Calculations on CsRbCd2P2 in P4mm (-1.6% isotropic strain within the (001) plane) with PBEsol yield a lowest zone-centre optic mode frequency (negative when imaginary) of 61.93 1/cm.